Calculated properties

Formula, Case, Method, Remark, "Macroscopic migration barrier, highest saddle on the easiest long-range path minus deepest-site energy, q = +1 [eV]"
"H interstitial defect in amorphous InGaZnO₄, cooling rate = 270 K/ps", mean over samples, DD-PBE0, "a learned potential made the glass; the activation energy is too high, to judge by measurements", 1.40